First-principles data

When LaScIrO6 (P-31c) is calculated with DFT (r2SCAN), the energy above hull (E_hull) is 20 meV atom⁻¹, the cohesion energy is 6.02 eV/atom, the crystal density is 6.26 g/cm³, the formation energy with SOC is -2.458 eV/atom and the cohesion energy calculated with SO coupling is 5.94 eV/atom.

When Rb3Al2(PO4)3 (Cmc21) is calculated with DFT (r2SCAN), the bulk modulus K is 36 GPa.

When NiMo6Te8 (P1) is calculated with DFT (r2SCAN), the minimum Ni–Te interatomic distance is 2.43 Å, the minimum Ni–Mo interatomic distance is 2.61 Å, the closest Mo–Mo contact distance is 2.65 Å and the minimum Mo–Te interatomic distance is 2.71 Å.

We ran DFT (r2SCAN) on Sr3Pt7Au2 (R-3m) and found that its Im ε_inter at ħω = 3 eV is 11 and its Im ε_inter at ħω = 5 eV is 5.3.